Relaxed structures from a DFT study of the asymmetric 43.2° grain boundary (5 -8 4)/(-10 -2 1) (Σ35) in L12 Al3Li

They can include metastable forms and reference structures, such as a clean host or a free molecule. Learned potentials proposed many of the starting structures, and made any amorphous part.

A form of the boundary (240 Al and 80 Li atoms), relaxed in r2SCAN:
320
Lattice="8.9464 0 -0.0037 0 18.3346 -0.0033 -3.9918 -1.4856 32.0811" pbc="T T T"
Al 0 0 0
Li 4.473 9.167 0
Al 1.777 2.177 0.21
Al 6.264 11.331 0.19
Al 3.568 4.37 0.4
Li 8.055 13.525 0.384
Al 5.354 6.561 0.599
Al 0.904 15.718 0.56
Al 7.156 8.742 0.783
Li 2.688 17.904 0.768
Al 4.474 1.75 0.963
Al 0.008 10.905 0.953
Al 1.797 13.094 1.142
Li 6.249 3.936 1.188
Al 3.58 15.273 1.345
Al 8.037 6.115 1.364
Li 0.896 8.305 1.579
Al 5.382 17.469 1.574
Al 2.698 10.471 1.735
Al 7.159 1.312 1.759
Li 4.469 12.64 1.926
Al -0.031 3.49 1.965
Al 1.789 5.682 2.149
Al 6.282 14.84 2.119
Li 8.067 17.032 2.344
Al 3.591 7.869 2.38
Al 0.884 0.885 2.564
Al 5.375 10.034 2.589
Li 2.665 3.059 2.719
Al 7.156 12.194 2.719
Al 4.47 5.243 2.946
Al -0.007 14.387 2.889
Li 6.239 7.433 3.107
Al 1.79 16.61 3.087
Al 3.584 0.46 3.283
Al 8.071 9.6 3.329
Al 5.374 2.623 3.51
Li 0.933 11.78 3.464
Al 7.131 4.842 3.742
Al 2.7 13.953 3.682
Li 4.488 16.149 3.845
Al -0.008 6.969 3.898
Al 6.263 -0.019 4.128
Al 1.798 9.161 4.104
Li 7.981 2.168 4.333
Al 3.564 11.313 4.307
Al 5.382 13.501 4.393
Al 0.792 4.336 4.489
Li 2.695 6.521 4.668
Al 7.202 15.725 4.673
Al -0.028 17.924 4.983
Al 1.739 1.781 5.114
Al 4.407 8.75 5.08
Al 3.477 3.908 5.2
Al 8.051 13.061 5.221
Li 6.264 10.87 5.273
Li 0.929 15.313 5.262
Al 5.341 6.198 5.463
Al 7.232 8.293 5.563
Al 2.708 17.57 5.564
Li 4.45 1.379 5.793
Al 0.078 10.513 5.806
Al 6.19 3.584 6.018
Al 1.751 12.69 6.073
Al 3.568 14.922 6.168
Al 0.993 7.81 6.328
Al 5.399 17.02 6.407
Al 4.331 12.36 6.644
Al -0.189 3.02 6.885
Al 1.632 5.189 6.896
Li 7.741 5.902 6.875
Al 6.198 14.413 6.871
Al 7.997 16.748 7.399
Al 0.892 0.552 7.538
Li 4.308 4.807 7.492
Al 3.398 7.352 7.489
Al -0.031 14.223 7.459
Li 6.783 0.969 7.618
Li 2.427 10.116 7.671
Al 1.787 16.289 7.672
Li 5.87 8.392 7.83
Al 3.762 0.022 8.095
Li 2.634 2.715 8.118
Al -0.433 9.182 8.061
Li 7.758 11.861 8.32
Al 5.104 10.993 8.656
Al 6.308 3.654 8.765
Al 1.621 12.72 8.901
Li 4.305 13.785 8.993
Al -0.053 4.594 9.083
Al 2.53 5.437 9.383
Al 7 14.507 9.392
Al 5.217 6.249 9.466
Li 5.991 17.114 9.519
Al -1.129 7.081 9.624
Al 1.55 7.986 9.639
Li 0.663 15.299 9.766
Al 3.283 16.309 9.802
Al -0.236 -0.449 9.908
Al 4.16 8.841 9.94
Al 2.271 0.69 10.171
Al 5.144 1.455 10.172
Al 6.912 9.735 10.196
Al 0.672 10.582 10.288
Li -0.977 2.248 10.387
Al 3.341 11.464 10.607
Al 1.6 3.262 10.813
Al 6.04 12.349 10.803
Li 4.319 4.053 10.891
Al -0.231 13.132 10.991
Al 6.985 4.928 11.17
Al 2.487 14.047 11.21
Li 0.69 5.891 11.404
Al 5.131 15.012 11.367
Al 3.39 6.722 11.587
Al -1.146 15.871 11.613
Li 6.054 7.571 11.76
Al 1.554 16.766 11.814
Al -0.213 8.435 11.908
Al 4.258 17.652 11.912
Al 6.924 0.144 12.002
Li 2.442 9.285 12.117
Al 0.64 1.015 12.344
Al 5.132 10.162 12.346
Al 3.404 1.882 12.455
Li -1.114 11.021 12.545
Al 6.078 2.727 12.632
Al 1.573 11.879 12.744
Al -0.192 3.624 12.894
Li 4.256 12.79 12.95
Al 2.489 4.487 13.092
Al 6.935 13.654 13.134
Al 5.161 5.36 13.283
Li 0.67 14.528 13.315
Al -1.104 6.243 13.501
Al 3.365 15.429 13.518
Al 1.578 7.125 13.701
Li 6.038 16.299 13.7
Al 4.266 7.989 13.911
Al -0.238 17.169 13.909
Li 2.479 -0.296 14.099
Al 6.951 8.859 14.092
Al 5.17 0.572 14.253
Al 0.681 9.73 14.293
Li -1.115 1.437 14.46
Al 3.361 10.6 14.498
Al 1.588 2.313 14.65
Al 6.042 11.467 14.698
Li 4.275 3.176 14.833
Al -0.224 12.354 14.887
Al 6.949 4.042 15.038
Al 2.46 13.228 15.071
Li 0.693 4.922 15.237
Al 5.145 14.099 15.275
Al 3.377 5.805 15.45
Al -1.116 14.972 15.47
Li 6.054 6.667 15.64
Al 1.568 15.839 15.665
Al -0.219 7.552 15.84
Al 4.257 16.711 15.85
Li 2.471 8.422 16.04
Al 6.944 17.589 16.033
Al 0.684 0.132 16.229
Al 5.16 9.292 16.239
Al 3.373 1.004 16.414
Li -1.113 10.176 16.439
Al 6.057 1.872 16.609
Al 1.565 11.038 16.629
Al -0.203 2.744 16.804
Li 4.248 11.921 16.842
Al 2.481 3.615 17.008
Al -2.008 12.801 17.041
Al 5.166 4.489 17.192
Li 0.667 13.667 17.247
Al -1.1 5.376 17.381
Al 3.353 14.53 17.429
Al 1.58 6.244 17.581
Li 6.057 15.406 17.619
Al 4.261 7.113 17.786
Al -0.228 16.271 17.826
Al -2.01 7.984 17.988
Li 2.462 17.139 17.98
Al 5.18 -0.326 18.17
Al 0.675 8.854 18.168
Li -1.096 0.544 18.379
Al 3.363 9.718 18.378
Al 1.576 1.415 18.561
Al 6.045 10.601 18.578
Li 4.272 2.315 18.764
Al -0.219 11.483 18.796
Al -1.994 3.19 18.945
Al 2.452 12.356 18.987
Li 0.686 4.053 19.129
Al 5.134 13.22 19.185
Al 3.369 4.964 19.336
Al -1.137 14.116 19.448
Li 6.055 5.822 19.534
Al 1.538 14.962 19.624
Al -0.191 6.682 19.733
Al 4.302 15.829 19.735
Li 2.5 7.558 19.963
Al -1.982 16.699 20.077
Al 0.684 -0.809 20.167
Al 5.154 8.408 20.171
Al 3.387 0.077 20.266
Li -1.113 9.272 20.319
Al 6.087 0.972 20.466
Al 1.551 10.121 20.492
Al -0.19 1.831 20.712
Li 4.251 10.952 20.675
Al 2.454 2.797 20.869
Al -2.043 11.916 20.909
Al 5.172 3.711 21.088
Li 0.622 12.79 21.188
Al -1.099 4.494 21.276
Al 3.342 13.581 21.266
Al 1.6 5.379 21.473
Li 5.919 14.595 21.692
Al 4.27 6.261 21.791
Al -1.971 7.108 21.883
Al -0.203 15.388 21.907
Al 2.671 16.153 21.908
Al 0.781 8.002 22.139
Al 5.178 17.292 22.172
Al 1.659 0.534 22.277
Li 4.279 1.544 22.313
Al 3.392 8.857 22.44
Al 6.07 9.762 22.455
Li -1.049 -0.27 22.561
Al -0.275 10.594 22.613
Al -2.058 2.336 22.687
Al 2.411 11.406 22.696
Al 4.995 12.249 22.996
Li 0.636 3.058 23.086
Al 3.32 4.123 23.178
Al -1.366 13.189 23.315
Al -0.162 5.851 23.423
Li -2.817 4.982 23.759
Al 5.374 7.661 24.019
Li 2.307 14.128 23.961
Al 1.179 16.821 23.984
Li -0.928 8.452 24.249
Al 3.154 0.555 24.407
Li 2.514 6.727 24.409
Li -1.842 15.874 24.461
Al 4.049 16.291 24.541
Al 4.973 2.621 24.62
Al 1.543 9.491 24.59
Li 0.633 12.036 24.587
Al -3.056 0.095 24.68
Al -1.257 2.43 25.208
Li -2.799 10.942 25.204
Al 3.31 11.654 25.183
Al 5.13 13.824 25.194
Al 0.611 4.483 25.435
Al -0.457 -0.177 25.672
Al 3.949 9.033 25.751
Al 1.374 1.921 25.911
Al 3.19 4.154 26.006
Al -1.249 13.259 26.061
Al 4.864 6.331 26.273
Li 0.491 15.464 26.286
Al 2.233 -0.726 26.515
Al -2.29 8.551 26.516
Al -0.4 10.645 26.616
Li 4.013 1.531 26.817
Li -1.323 5.973 26.806
Al -3.11 3.783 26.858
Al 1.464 12.935 26.879
Al 0.535 8.093 26.999
Al 3.203 15.063 26.965
Al 4.969 -1.081 27.096
Al -2.26 1.119 27.407
Li 2.246 10.322 27.412
Al 4.149 12.508 27.59
Al -0.44 3.342 27.686
Li -3.039 14.675 27.747
Al 1.378 5.531 27.772
Al 3.144 7.682 27.975
Al -1.321 16.862 27.951
Li 0.453 0.695 28.235
Al 4.95 9.874 28.181
Al -2.19 12.001 28.337
Al 2.242 2.891 28.397
Li 4.009 5.063 28.615
Al -0.433 14.221 28.57
Al -3.13 7.244 28.75
Al 1.358 16.383 28.796
Al 3.152 0.233 28.992
Li -1.298 9.41 28.972
Al 0.471 11.6 29.133
Al 4.949 2.457 29.19
Al -2.215 4.65 29.36
Li 2.276 13.785 29.36
Al -0.434 6.81 29.49
Al 4.057 15.959 29.516
Li -3.126 -0.189 29.735
Al 1.351 8.974 29.699
Al 3.153 11.161 29.93
Al -1.341 2.003 29.96
Al 4.972 13.354 30.114
Li 0.473 4.203 30.153
Al 2.243 6.372 30.344
Al -2.218 15.531 30.321
Al -0.44 -0.626 30.505
Li 4.045 8.539 30.5
Al 1.361 1.57 30.734
Al -3.096 10.728 30.715
Al 3.144 3.749 30.937
Li -1.307 12.908 30.891
Al 4.933 5.938 31.127
Al 0.468 15.093 31.116
Li 2.253 -1.061 31.312
Al -2.215 8.102 31.296
Al 4.038 1.125 31.52
Al -0.412 10.283 31.48
Li -3.114 3.318 31.695
Al 1.373 12.474 31.679
Al -1.322 5.512 31.889
Al 3.164 14.667 31.869

A form of the boundary (240 Al and 80 Li atoms), relaxed in r2SCAN:
320
Lattice="8.9464 0 -0.0039 0 18.3346 -0.0027 -3.845 -1.4904 32.086" pbc="T T T"
Al 0 0 0
Li 4.473 9.167 0
Al 1.777 2.177 0.2
Al 6.259 11.33 0.196
Al 3.567 4.371 0.387
Li 8.059 13.526 0.388
Al 5.355 6.561 0.59
Al 0.905 15.72 0.567
Al 7.153 8.739 0.782
Li 2.691 17.905 0.766
Al 4.475 1.75 0.955
Al 0.009 10.907 0.965
Li 6.251 3.934 1.176
Al 1.801 13.097 1.158
Al 8.036 6.114 1.353
Al 3.586 15.274 1.353
Li 0.892 8.302 1.572
Al 5.384 17.466 1.578
Al 2.695 10.472 1.741
Al 7.159 1.308 1.759
Li 4.472 12.642 1.946
Al -0.029 3.487 1.959
Al 1.786 5.679 2.136
Al 6.285 14.839 2.132
Al 3.586 7.87 2.372
Li 8.071 17.028 2.352
Al 0.89 0.884 2.558
Al 5.374 10.037 2.6
Li 2.668 3.057 2.709
Al 7.158 12.192 2.725
Al 4.47 5.241 2.929
Al 0.009 14.394 2.894
Li 6.234 7.438 3.117
Al 1.8 16.613 3.089
Al 3.589 0.461 3.282
Al 8.066 9.606 3.328
Al 5.38 2.624 3.499
Li 0.933 11.787 3.472
Al 7.134 4.841 3.731
Al 2.721 13.96 3.706
Al -0.009 6.966 3.891
Li 4.504 16.148 3.863
Al 6.269 -0.006 4.12
Al 1.798 9.159 4.107
Li 7.993 2.174 4.325
Al 3.561 11.303 4.324
Al 5.388 13.508 4.427
Al 0.799 4.334 4.484
Li 2.693 6.519 4.654
Al 7.206 15.722 4.682
Al -0.015 17.926 4.965
Al 1.748 1.781 5.106
Al 4.42 8.743 5.083
Al 3.488 3.91 5.192
Al 8.065 13.073 5.205
Li 0.945 15.321 5.276
Al 5.341 6.187 5.448
Li 6.248 10.899 5.351
Al 7.229 8.296 5.569
Al 2.715 17.568 5.575
Li 4.463 1.376 5.787
Al 0.077 10.509 5.797
Al 6.207 3.582 6.005
Al 1.724 12.681 6.066
Al 3.604 14.931 6.199
Al 0.996 7.8 6.328
Al 5.413 17.037 6.394
Al 4.269 12.375 6.666
Al -0.172 3.025 6.886
Al 1.65 5.191 6.889
Li 7.728 5.895 6.889
Li 6.237 14.377 6.878
Al 7.999 16.741 7.375
Al 0.905 0.551 7.523
Li 4.337 4.788 7.492
Al 3.43 7.364 7.466
Al -0.024 14.225 7.466
Li 6.804 0.979 7.595
Li 2.472 10.139 7.645
Al 1.786 16.287 7.686
Al 5.941 8.365 7.853
Al 3.798 0.027 8.097
Li 2.631 2.721 8.111
Al -0.372 9.212 8.079
Li 7.862 11.884 8.387
Al 5.207 10.971 8.594
Al 6.367 3.647 8.748
Al 1.696 12.74 8.891
Li 4.362 13.774 9.033
Al 0.001 4.594 9.081
Al 2.588 5.458 9.369
Al 7.102 14.51 9.42
Al 5.289 6.251 9.454
Li 6.036 17.1 9.49
Al -1.057 7.091 9.626
Al 1.633 8.005 9.642
Li 0.756 15.273 9.796
Al 3.338 16.305 9.784
Al -0.178 17.849 9.893
Al 4.236 8.856 9.97
Al 2.308 0.692 10.159
Al 5.201 1.451 10.168
Al 6.992 9.739 10.229
Al 0.755 10.588 10.293
Li -0.902 2.225 10.357
Al 3.435 11.454 10.583
Al 1.664 3.263 10.81
Al 6.119 12.335 10.788
Li 4.376 4.054 10.878
Al -0.149 13.128 11.02
Al 7.053 4.927 11.163
Al 2.572 14.041 11.222
Li 0.767 5.893 11.401
Al 5.21 15.017 11.362
Al 3.456 6.726 11.584
Al -1.066 15.86 11.625
Li 6.126 7.565 11.772
Al 1.628 16.765 11.819
Al -0.133 8.44 11.921
Al 4.326 17.645 11.904
Al 6.995 0.135 11.994
Li 2.515 9.29 12.133
Al 0.704 1.01 12.343
Al 3.472 1.876 12.446
Al 5.207 10.165 12.356
Al 6.145 2.721 12.615
Li -1.034 11.025 12.566
Al 1.655 11.879 12.748
Al -0.128 3.619 12.887
Li 4.341 12.787 12.941
Al 2.555 4.485 13.09
Al 7.012 13.651 13.147
Al 5.227 5.355 13.279
Li 0.748 14.524 13.33
Al -1.034 6.24 13.5
Al 3.442 15.427 13.525
Al 1.647 7.124 13.707
Li 6.111 16.297 13.702
Al 4.337 7.988 13.912
Al -0.164 17.167 13.912
Li 2.553 -0.296 14.099
Al 7.023 8.86 14.094
Al 5.241 0.57 14.248
Al 0.756 9.731 14.303
Li -1.047 1.432 14.459
Al 3.441 10.601 14.507
Al 1.655 2.311 14.646
Al 6.118 11.468 14.71
Li 4.341 3.17 14.824
Al -0.145 12.353 14.902
Al 7.015 4.04 15.029
Al 2.539 13.228 15.078
Li 0.761 4.917 15.234
Al 5.22 14.098 15.282
Al 3.449 5.802 15.448
Al -1.041 14.968 15.481
Li 6.127 6.668 15.638
Al 1.644 15.838 15.67
Al -0.145 7.549 15.84
Al 4.331 16.712 15.853
Li 2.544 8.42 16.042
Al 7.017 17.587 16.035
Al 0.756 0.128 16.231
Al 5.232 9.291 16.244
Al 3.444 1.001 16.415
Li -1.039 10.172 16.446
Al 6.128 1.871 16.603
Al 1.639 11.037 16.636
Al -0.133 2.741 16.802
Li 4.326 11.923 16.85
Al 2.548 3.612 17.006
Al -1.928 12.8 17.055
Al 5.232 4.487 17.182
Li 0.746 13.669 17.26
Al -1.031 5.371 17.374
Al 3.432 14.528 17.438
Al 1.647 6.238 17.577
Li 6.134 15.407 17.625
Al 4.331 7.108 17.781
Al -0.153 16.269 17.836
Al -1.935 7.979 17.99
Li 2.535 17.136 17.985
Al 5.251 -0.327 18.172
Al 0.75 8.852 18.172
Li -1.023 0.542 18.382
Al 3.441 9.716 18.377
Al 1.646 1.412 18.559
Al 6.122 10.6 18.584
Li 4.339 2.316 18.754
Al -0.14 11.485 18.805
Al -1.925 3.189 18.937
Al 2.532 12.355 18.994
Li 0.747 4.053 19.143
Al 5.215 13.221 19.197
Al 3.432 4.961 19.336
Li 6.122 5.815 19.518
Al -1.058 14.118 19.469
Al 1.615 14.963 19.638
Al -0.12 6.674 19.728
Al 4.383 15.829 19.741
Li 2.573 7.549 19.951
Al -1.907 16.704 20.09
Al 0.761 -0.805 20.181
Al 5.221 8.4 20.163
Al 3.46 0.075 20.265
Li -1.039 9.275 20.312
Al 6.153 0.98 20.459
Al 1.631 10.114 20.5
Al -0.123 1.822 20.722
Li 4.32 10.946 20.684
Al 2.515 2.799 20.862
Al -1.966 11.912 20.921
Al 5.236 3.711 21.064
Li 0.711 12.786 21.206
Al -1.032 4.505 21.296
Al 3.423 13.576 21.274
Al 1.653 5.386 21.501
Li 5.989 14.615 21.727
Al 4.332 6.251 21.791
Al -1.905 7.1 21.855
Al -0.114 15.389 21.916
Al 2.779 16.147 21.925
Al 0.851 7.983 22.114
Al 5.265 -1.009 22.191
Al 1.749 0.535 22.3
Li 4.331 1.566 22.288
Al 3.455 8.835 22.442
Al 6.144 9.749 22.458
Li -0.949 -0.26 22.594
Al -0.202 10.588 22.63
Al -2.015 2.329 22.664
Al 2.499 11.381 22.715
Al 5.087 12.245 23.003
Li 0.726 3.066 23.051
Al 3.391 4.099 23.193
Al -1.28 13.192 23.336
Al -0.12 5.869 23.49
Li -2.775 4.956 23.697
Al 5.46 7.627 24.005
Li 2.456 14.118 23.973
Al 1.289 16.812 23.987
Al -0.853 8.474 24.231
Al 3.301 0.552 24.398
Li 2.615 6.701 24.439
Li -1.717 15.86 24.489
Al 5.112 2.615 24.618
Al 1.657 9.475 24.618
Li 0.751 12.051 24.592
Al 4.182 16.288 24.561
Al -2.912 0.098 24.71
Li -1.15 2.462 25.206
Li -2.641 10.944 25.195
Al 3.437 11.649 25.195
Al 5.26 13.815 25.198
Al 0.819 4.465 25.418
Al -0.326 -0.198 25.69
Al 4.092 9.04 25.756
Al 1.484 1.908 25.885
Al 3.363 4.158 26.018
Al -1.12 13.257 26.079
Al 5.01 6.331 26.287
Li 0.624 15.463 26.297
Al 2.372 -0.728 26.509
Al -2.141 8.543 26.515
Al -0.254 10.653 26.636
Li -1.16 5.94 26.733
Li 4.143 1.519 26.808
Al -2.977 3.766 26.879
Al 1.599 12.929 26.892
Al 0.668 8.096 27.001
Al 3.339 15.059 26.978
Al 5.103 -1.086 27.119
Al -2.119 1.118 27.402
Li 2.395 10.321 27.43
Al 4.288 12.505 27.6
Al -0.301 3.332 27.657
Al 1.527 5.537 27.76
Li -2.906 14.665 27.759
Al 3.289 7.681 27.977
Al -1.181 16.845 27.964
Li 0.584 0.692 28.221
Al 5.097 9.873 28.193
Al 2.367 2.88 28.378
Al -2.046 11.999 28.353
Li 4.154 5.052 28.612
Al -0.292 14.216 28.585
Al -2.978 7.233 28.756
Al 1.498 16.379 28.802
Al 3.288 0.227 28.995
Li -1.147 9.402 28.968
Al 5.078 2.445 29.19
Al 0.618 11.599 29.155
Al -2.071 4.648 29.359
Li 2.419 13.782 29.375
Al -0.287 6.802 29.484
Al 4.197 15.955 29.526
Li -2.983 -0.189 29.732
Al 1.501 8.97 29.712
Al 3.301 11.16 29.948
Al -1.198 2.001 29.952
Li 0.615 4.198 30.138
Al 5.116 13.353 30.126
Al 2.392 6.368 30.343
Al -2.071 15.532 30.325
Al -0.297 -0.627 30.506
Li 4.195 8.538 30.512
Al 1.502 1.565 30.731
Al -2.949 10.725 30.731
Al 3.286 3.742 30.926
Li -1.164 12.905 30.908
Al 5.078 5.932 31.119
Al 0.612 15.09 31.129
Li 2.397 -1.065 31.318
Al -2.066 8.101 31.302
Al 4.182 1.12 31.517
Al -0.267 10.279 31.494
Li -2.971 3.313 31.696
Al 1.52 12.469 31.697
Al -1.172 5.509 31.888
Al 3.31 14.662 31.884

A form of the boundary (240 Al and 80 Li atoms), relaxed in r2SCAN:
320
Lattice="8.9464 0 -0.0081 0 18.3346 0.0055 -3.8916 -1.5009 32.1937" pbc="T T T"
Al 0 0 0
Li 4.473 9.167 0
Al 1.781 2.179 0.197
Al 6.258 11.33 0.194
Al 3.573 4.369 0.392
Li 8.052 13.525 0.383
Al 5.355 6.561 0.592
Al 0.898 15.72 0.566
Al 7.158 8.743 0.781
Li 2.689 17.908 0.769
Al 4.478 1.748 0.954
Al 0.007 10.906 0.958
Li 6.251 3.934 1.181
Al 1.795 13.098 1.157
Al 3.579 15.28 1.348
Al 8.044 6.115 1.358
Li 0.898 8.303 1.582
Al 5.379 17.473 1.577
Al 2.695 10.472 1.739
Al 7.157 1.309 1.753
Li 4.464 12.648 1.945
Al -0.018 3.487 1.957
Al 1.792 5.68 2.15
Al 6.274 14.842 2.122
Al 3.593 7.873 2.383
Li 8.06 17.032 2.352
Al 0.891 0.885 2.559
Al 5.375 10.035 2.597
Li 2.67 3.055 2.703
Al 7.143 12.197 2.715
Al 4.475 5.238 2.941
Al -0.008 14.398 2.885
Li 6.251 7.439 3.094
Al 1.791 16.61 3.084
Al 3.584 0.462 3.284
Al 8.064 9.605 3.334
Al 5.383 2.621 3.502
Li 0.915 11.79 3.466
Al 7.141 4.835 3.721
Al 2.704 13.968 3.708
Al -0.01 6.972 3.904
Li 4.494 16.148 3.862
Al 6.263 -0.004 4.122
Al 1.788 9.171 4.111
Li 8.008 2.171 4.309
Al 3.56 11.305 4.301
Al 5.365 13.504 4.429
Al 0.797 4.341 4.506
Li 2.696 6.528 4.662
Al 7.187 15.717 4.678
Al -0.023 17.931 4.952
Al 1.747 1.776 5.117
Al 4.406 8.753 5.111
Al 3.482 3.89 5.189
Al 8.029 13.064 5.186
Li 6.236 10.898 5.331
Li 0.919 15.336 5.274
Al 5.369 6.202 5.421
Al 7.232 8.308 5.572
Al 2.711 17.558 5.572
Li 4.463 1.361 5.795
Al 0.055 10.524 5.827
Al 6.231 3.562 5.999
Al 1.697 12.703 5.999
Al 3.587 14.924 6.214
Al 0.993 7.823 6.333
Al 5.4 17.035 6.391
Al 4.239 12.358 6.667
Al -0.168 3.021 6.901
Al 1.644 5.214 6.917
Li 7.752 5.91 6.877
Li 6.224 14.372 6.891
Al 7.982 16.744 7.337
Al 0.902 0.544 7.521
Al 4.35 4.842 7.5
Al 3.417 7.401 7.527
Al -0.048 14.231 7.46
Li 6.804 0.964 7.611
Li 2.454 10.118 7.643
Al 1.764 16.271 7.687
Li 5.912 8.495 7.876
Al 3.759 0.002 8.112
Li 2.634 2.719 8.15
Al -0.35 9.217 8.123
Li 7.812 11.864 8.388
Al 5.099 11.073 8.711
Al 6.312 3.617 8.782
Li 1.809 12.782 8.815
Al -0.037 4.597 9.098
Li 4.391 13.79 9.083
Al 2.541 5.442 9.424
Al 5.259 6.307 9.528
Al 7.111 14.488 9.454
Li 6.016 17.08 9.5
Al -1.074 7.097 9.645
Al 1.603 8.004 9.71
Al 3.322 16.293 9.825
Al 0.765 15.249 9.851
Al -0.207 17.844 9.888
Al 4.205 8.873 9.988
Al 2.284 0.686 10.191
Al 5.154 1.427 10.202
Al 6.942 9.756 10.244
Li -0.95 2.234 10.409
Al 0.734 10.589 10.375
Al 3.361 11.473 10.701
Al 1.618 3.251 10.848
Li 4.342 4.047 10.92
Al 6.093 12.361 10.875
Al -0.162 13.077 11.092
Al 7.01 4.925 11.185
Al 2.57 14.017 11.335
Li 0.709 5.891 11.443
Al 5.202 15.021 11.418
Al 3.427 6.732 11.623
Al -1.108 15.868 11.689
Li 6.105 7.594 11.813
Al -0.165 8.452 11.949
Al 1.628 16.794 11.897
Al 6.977 0.135 12.024
Al 4.315 17.638 11.962
Li 2.487 9.287 12.188
Al 0.674 1.01 12.381
Al 5.165 10.172 12.401
Al 3.441 1.868 12.488
Li -1.083 11.004 12.626
Al 6.113 2.727 12.662
Al 1.613 11.873 12.847
Al -0.161 3.621 12.929
Li 4.321 12.781 13.043
Al 2.525 4.487 13.122
Al 6.99 13.652 13.206
Al 5.198 5.359 13.315
Li 0.715 14.523 13.396
Al -1.068 6.239 13.539
Al 3.41 15.428 13.577
Al 1.613 7.129 13.744
Li 6.078 16.297 13.766
Al 4.306 7.993 13.958
Al -0.19 17.173 13.969
Li 2.535 -0.291 14.163
Al 6.995 8.86 14.151
Al 5.219 0.573 14.298
Al 0.723 9.728 14.368
Li -1.074 1.436 14.5
Al 3.406 10.599 14.581
Al 1.623 2.313 14.69
Al 6.086 11.465 14.773
Li 4.312 3.172 14.866
Al -0.181 12.35 14.973
Al 6.984 4.041 15.075
Al 2.506 13.227 15.154
Li 0.731 4.922 15.268
Al 5.192 14.101 15.348
Al 3.418 5.806 15.48
Al -1.071 14.972 15.542
Li 6.097 6.672 15.677
Al 1.616 15.837 15.725
Al -0.177 7.548 15.888
Al 4.302 16.714 15.912
Al 6.986 -0.746 16.087
Li 2.513 8.422 16.095
Al 0.724 0.129 16.279
Al 5.203 9.296 16.302
Al 3.41 1.007 16.465
Li -1.071 10.172 16.513
Al 6.097 1.871 16.649
Al 1.607 11.038 16.71
Al -0.166 2.743 16.843
Li 4.295 11.922 16.922
Al 2.52 3.617 17.036
Al -1.958 12.802 17.116
Al 5.207 4.494 17.218
Li 0.714 13.671 17.325
Al -1.06 5.378 17.417
Al 3.403 14.531 17.501
Al 1.62 6.245 17.61
Li 6.1 15.408 17.69
Al 4.303 7.115 17.822
Al -0.193 16.27 17.893
Al -1.969 7.983 18.04
Li 2.491 17.134 18.027
Al 5.216 -0.33 18.222
Al 0.72 8.85 18.233
Li -1.052 0.547 18.425
Al 3.413 9.714 18.447
Al 1.615 1.415 18.613
Al 6.094 10.605 18.652
Li 4.311 2.32 18.794
Al -0.172 11.484 18.876
Al -1.964 3.191 18.985
Li 0.705 4.062 19.148
Al 2.501 12.357 19.069
Al 3.413 4.97 19.344
Al 5.187 13.223 19.261
Al -1.087 14.117 19.528
Li 6.109 5.839 19.565
Al 1.585 14.976 19.703
Al -0.139 6.671 19.79
Al 4.352 15.833 19.809
Li 2.539 7.556 20.002
Al 0.711 -0.794 20.229
Al 5.191 8.392 20.242
Al -1.951 16.708 20.167
Al 3.398 0.05 20.294
Li -1.08 9.25 20.378
Al 6.133 0.975 20.502
Al 1.598 10.111 20.567
Li 4.317 10.952 20.747
Al -0.176 1.823 20.773
Al 2.456 2.827 20.856
Al -1.984 11.919 21.006
Al 5.188 3.766 21.099
Al -1.067 4.482 21.316
Li 0.684 12.797 21.27
Al 3.408 13.592 21.343
Al 1.665 5.37 21.49
Al 4.291 6.254 21.815
Li 5.976 14.609 21.782
Al -1.916 7.087 21.947
Al -0.128 15.417 21.989
Al 2.742 16.157 21.999
Al 0.821 7.971 22.203
Al 5.233 -1.001 22.303
Al 4.261 1.594 22.34
Al 1.704 0.55 22.366
Al 3.423 8.839 22.481
Al 6.1 9.746 22.545
Li -0.99 -0.237 22.691
Al -2.085 2.355 22.737
Al -0.233 10.536 22.663
Al 2.485 11.401 22.766
Li 0.635 3.054 23.108
Al 5.063 12.247 23.092
Li 3.217 4.061 23.375
Al -1.286 13.226 23.409
Al -0.073 5.771 23.48
Li -2.786 4.979 23.803
Li 2.392 14.124 24.041
Al 5.376 7.626 24.067
Al 1.266 16.842 24.078
Li -0.886 8.349 24.314
Al 3.262 0.572 24.504
Li 2.572 6.725 24.548
Li -1.778 15.879 24.579
Al 5.074 2.612 24.731
Al 1.609 9.442 24.664
Al 0.676 12.002 24.69
Al 4.124 16.299 24.67
Al -2.956 0.1 24.854
Li -1.199 2.472 25.299
Li -2.726 10.934 25.313
Al 3.382 11.63 25.274
Al 5.194 13.822 25.29
Al 0.786 4.486 25.523
Al -0.374 -0.192 25.799
Al 4.033 9.02 25.858
Al 1.439 1.92 25.976
Al 3.328 4.14 26.191
Al -1.205 13.281 26.191
Al 4.97 6.32 26.364
Li 0.563 15.482 26.396
Al 2.315 -0.715 26.618
Al -2.206 8.535 26.618
Al -0.343 10.641 26.77
Li 4.107 1.508 26.917
Li -1.21 5.946 26.859
Al -3.003 3.779 27.005
Al 1.544 12.954 27.002
Al 0.62 8.09 27.08
Al 3.278 15.067 27.074
Al 5.049 -1.088 27.239
Al -2.161 1.127 27.513
Li 2.33 10.316 27.528
Al 4.229 12.502 27.685
Al -0.339 3.339 27.762
Al 1.465 5.538 27.89
Li -2.982 14.672 27.882
Al 3.238 7.672 28.079
Al -1.237 16.847 28.068
Li 0.532 0.695 28.328
Al 5.036 9.871 28.287
Al 2.322 2.875 28.483
Al -2.115 12.008 28.47
Li 4.11 5.053 28.725
Al -0.358 14.222 28.689
Al -3.038 7.238 28.857
Al 1.441 16.381 28.906
Al 3.234 0.233 29.106
Li -1.225 9.404 29.097
Al 0.551 11.605 29.25
Al 5.034 2.445 29.306
Al -2.117 4.646 29.476
Li 2.356 13.788 29.487
Al -0.349 6.808 29.594
Al 4.135 15.958 29.632
Li -3.034 -0.189 29.839
Al 1.433 8.971 29.808
Al 3.234 11.163 30.041
Al -1.248 2.001 30.068
Li 0.562 4.196 30.245
Al 5.044 13.357 30.234
Al -2.131 15.534 30.438
Al 2.33 6.371 30.451
Al -0.353 -0.629 30.613
Li 4.128 8.54 30.609
Al 1.446 1.564 30.843
Al -3.018 10.728 30.833
Al 3.231 3.745 31.033
Li -1.225 12.909 31.01
Al 5.019 5.937 31.233
Al 0.548 15.095 31.237
Li 2.337 -1.065 31.422
Al -2.132 8.101 31.409
Al 4.127 1.123 31.625
Al -0.33 10.282 31.598
Li -3.026 3.319 31.808
Al 1.453 12.475 31.799
Al -1.232 5.513 31.997
Al 3.244 14.664 31.994
